Calculated properties

- KTlCdBr₄ (P2₁/m, #11): r²SCAN+rVV10 minimum Cd–Br interatomic distance 2.57 Å, minimum Tl–Br interatomic distance 3.28 Å, minimum K–Br interatomic distance 3.30 Å
- NaCo(CO3)(SO4) (P1): r²SCAN+U minimum C–O interatomic distance 1.22 Å, minimum S–O interatomic distance 1.46 Å, minimum Co–O interatomic distance 1.93 Å, minimum Na–O interatomic distance 2.25 Å